Calculated properties

Formula, Space group, Theory, Average of the 3 shortest interatomic distances from the Ge site [angstrom]
Li4GeCO6, "C2, No. 5", r2SCAN meta-GGA, 1.717
MgCdGe2O4, "Pm, No. 6", DFT (PBE), 2.013
ordered GeS0.25Se0.75, "Pm, No. 6", rev-vdW-DF2, 2.567